Computed values

At the PBE level, Ge$_{2}$Bi$_{2}$Te$_{5}$ [Cm] ((001) biaxial strain, ε = -0.8%) shows an energy relative to the unstrained structure of 1.221 meV atom⁻¹ and an average in-plane stress (tensile positive) of -0.660 GPa.

According to CHGNet 0.3.0 (machine-learned potential), RuIr [R-3m] (+3.6% shear strain between [0001] and [1-100]) has an energy relative to the unstrained structure of 3.496 meV atom⁻¹ and a shear stress τ of 2.122 GPa.

According to vdW-DF-cx, layered lithium cobaltate (+1% [0001] uniaxial strain) has an energy relative to the unstrained structure of 0.519 meV atom⁻¹ and a σ (uniaxial, tension positive) of 2.070 GPa.

At the PBEsol level, ordered Sc$_{0.875}$Al$_{0.125}$N [C2/m] (+1.2% [100] uniaxial strain) shows an energy relative to the unstrained structure of 1.577 meV atom⁻¹ and a σ (uniaxial, tension positive) of 3.989 GPa.

At the MACE-MPA-0 (machine-learned potential) level, Cu2GaAlO4 [P-3m1] (+1.2% biaxial strain in the (10-10) plane) shows an energy relative to the unstrained structure of 3.434 meV atom⁻¹ and an average in-plane stress (tensile positive) of 4.124 GPa.

At the r2SCAN+rVV10 level, WMo3O12 [Pm] (-1.2% biaxial strain in the (001) plane) shows an energy relative to the unstrained structure of 3.101 meV atom⁻¹ and an average in-plane stress (tensile positive) of -3.419 GPa.

At the rev-vdW-DF2 level, GeBi$_{4}$Te$_{7}$ [P$\bar{3}$m1] ((0001) biaxial strain, ε = +1.5%) shows an energy relative to the unstrained structure of 2.910 meV atom⁻¹ and an average in-plane stress (tensile positive) of 0.921 GPa.

According to PBEsol, titanium orthosilicate [Cmmm] ((001) biaxial strain, ε = -0.75%) has an energy relative to the unstrained structure of 1.674 meV atom⁻¹ and an average in-plane stress (tensile positive) of -3.532 GPa.

At the PBE level, SnCs$_{2}$Br$_{3}$I$_{3}$ [Fmm2] ((001) biaxial strain, ε = +2.25%) shows an energy relative to the unstrained structure of 1.203 meV atom⁻¹ and an average in-plane stress (tensile positive) of 0.194 GPa.

At the optB88-vdW level, WTiAs$_{2}$ [Imm2] ((010) biaxial strain, ε = -1%) shows an energy relative to the unstrained structure of 2.323 meV atom⁻¹ and an average in-plane stress (tensile positive) of -2.270 GPa.

At the r2SCAN level, an ultrathin sheet of zirconium(IV) sulfide (-1.5% uniaxial strain along the shortest lattice vector) shows an energy relative to the unstrained structure of 2.347 meV atom⁻¹ and a σ$_{2D}$ (uniaxial, tensile positive) of -1.241 N/m.

At the PBE level, cubic disodium sulfide ((001) plane strained biaxially by +1%, remaining dimensions unchanged) shows an energy relative to the unstrained structure of 0.474 meV atom⁻¹ and an average in-plane stress (tensile positive) of 0.676 GPa.

According to SevenNet-0+D3(BJ) (machine-learned potential), SnCd$_{3}$Sc$_{2}$O$_{8}$ [Cm] (+3% [001] uniaxial strain) has an energy relative to the unstrained structure of 3.487 meV atom⁻¹ and a σ (uniaxial, tension positive) of 2.733 GPa.

According to PBE+D3(BJ), Bi$_{2}$Hg$_{3}$S$_{2}$Cl$_{8}$ [C2/m] ((001) biaxial strain, ε = -1%) has an energy relative to the unstrained structure of 0.848 meV atom⁻¹ and an average in-plane stress (tensile positive) of -0.512 GPa.

According to PET-OMat-S (machine-learned potential), γ-tungstic oxide ((001) biaxial strain, ε = +4.5%) (remark: doubtful) has an energy relative to the unstrained structure of 50.74 meV atom⁻¹ and an average in-plane stress (tensile positive) of 9.485 GPa.

According to SevenNet-0 (machine-learned potential), Zn3S2Te [I-4m2] (-1.5% biaxial strain in the (001) plane) has an energy relative to the unstrained structure of 2.237 meV atom⁻¹ and an average in-plane stress (tensile positive) of -1.042 GPa.

At the PBE level, NiCoSb$_{6}$ [C2/m] ((001) biaxial strain, ε = +2%) shows an energy relative to the unstrained structure of 8.425 meV atom⁻¹ and an average in-plane stress (tensile positive) of 2.717 GPa.

According to PET-OMat-S (machine-learned potential), VAl3O6 [R3] (-3% biaxial strain in the (0001) plane, other dimensions held) has an energy relative to the unstrained structure of 31.15 meV atom⁻¹ and an average in-plane stress (tensile positive) of -19.27 GPa.

According to SevenNet-l3i5 (machine-learned potential), L10-ordered MnIr ((110) biaxial strain, ε = +1.2%) has an energy relative to the unstrained structure of 3.220 meV atom⁻¹ and an average in-plane stress (tensile positive) of 3.151 GPa.

According to PBEsol, scandium orthoaluminate [C2/m] (-1.5% [100] uniaxial strain) has an energy relative to the unstrained structure of 1.587 meV atom⁻¹ and a σ (uniaxial, tension positive) of -2.738 GPa.

At the MACE-MPA-0+D3(BJ) (machine-learned potential) level, Al4PSb3 [Pmm2] (+2% biaxial strain in the (001) plane, other dimensions held) shows an energy relative to the unstrained structure of 8.990 meV atom⁻¹ and an average in-plane stress (tensile positive) of 2.596 GPa.

At the PET-OMat-S (machine-learned potential) level, M'-type dysprosium orthotantalate ((010) plane strained biaxially by +2%, remaining dimensions unchanged) shows an energy relative to the unstrained structure of 12.55 meV atom⁻¹ and an average in-plane stress (tensile positive) of 7.624 GPa.

According to PET-OMAD-S (machine-learned potential), cubic NbSrO$_{3}$ (-1.5% strain along the [110] axis, no transverse cell relaxation) has an energy relative to the unstrained structure of 2.566 meV atom⁻¹ and a σ (uniaxial, tension positive) of -4.293 GPa.

According to PBEsol, rhombohedral AlBiO$_{3}$ ((0001) biaxial strain, ε = +2%) has an energy relative to the unstrained structure of 10.71 meV atom⁻¹ and an average in-plane stress (tensile positive) of 7.569 GPa.

At the PBEsol level, ordered Sn$_{0.5}$Si$_{0.5}$O$_{2}$ [Cmmm] ((001) plane strained biaxially by -1.5%, remaining dimensions unchanged) shows an energy relative to the unstrained structure of 8.155 meV atom⁻¹ and an average in-plane stress (tensile positive) of -8.681 GPa.

According to PET-MAD-S 1.6+D3(BJ) (machine-learned potential), barium titanium oxide [Amm2] ((001) biaxial strain, ε = -0.8%) has an energy relative to the unstrained structure of 1.791 meV atom⁻¹ and an average in-plane stress (tensile positive) of -2.850 GPa.

At the PET-OMat-S (machine-learned potential) level, anatase titania [I4$_{1}$/amd] ((110) biaxial strain, ε = -2%) shows an energy relative to the unstrained structure of 6.173 meV atom⁻¹ and an average in-plane stress (tensile positive) of -4.268 GPa.

According to EAM (force field), Co2Pt2PdNi [C2/m] (-1% biaxial strain in the (001) plane) has an energy relative to the unstrained structure of 2.154 meV atom⁻¹ and an average in-plane stress (tensile positive) of -2.688 GPa.

According to MACE-MPA-0 (machine-learned potential), Cd$_{7}$S$_{5}$Se$_{2}$ [R3m] ((0001) biaxial strain, ε = -1.5%) has an energy relative to the unstrained structure of 3.132 meV atom⁻¹ and an average in-plane stress (tensile positive) of -1.243 GPa.

At the PBE level, AlIn$_{2}$AsSb$_{2}$ [P3m1] ((0001) biaxial strain, ε = +1.6%) shows an energy relative to the unstrained structure of 4.389 meV atom⁻¹ and an average in-plane stress (tensile positive) of 1.345 GPa.

At the PET-MAD-S 1.6+D3(BJ) (machine-learned potential) level, rutile stannic oxide ((110) biaxial strain, ε = +1.5%) shows an energy relative to the unstrained structure of 8.536 meV atom⁻¹ and an average in-plane stress (tensile positive) of 7.448 GPa.

According to PBEsol, ordered Fe$_{2}$As$_{0.5}$P$_{0.5}$ [P4mm] ((001) plane strained biaxially by +2.4%, remaining dimensions unchanged) (remark: doubtful) has an energy relative to the unstrained structure of 14.41 meV atom⁻¹.